DFT results

Q: What does r²SCAN give for Y6IrO12 (space group R-3)?
A: The volume is 13.5 Å³/atom.

Task: estimate the vdW-DF-C09 result for SnZnSSe (space group P6_3mc).
Answer: volume 27.5 Å³/atom

Q: What does PET-OMAD-S (machine-learned potential) give for BeHg2Zn2S5 (space group C222_1)?
A: The volume is 20.2 Å³/atom.

Q: What does PET-OMat-S (machine-learned potential) give for Ir3Fe3Pd (space group Cmcm) (at 3 GPa)?
A: The volume is 12.8 Å³/atom.